{"compound": "1T-MnO₂", "space_group": "P-3m1", "system": "compare: structure", "method": "PBE against the same structure", "PBE energy above the lower-lying structure in the trial's report [meV/atom]": 40}